Calculated properties

NbWSi (Fmmm) by vdW-DF3-opt2 → formation energy per atom -0.34 eV/atom
CaAgSCl (R3m) by rVV10 → V/N 24.4 A^3/atom